SevenNet-l3i5 (machine-learned potential) run on Cd4TeO7 (F-43m) finished: min. optical phonon freq. at Γ (imag. as negative) = -30.23 cm⁻¹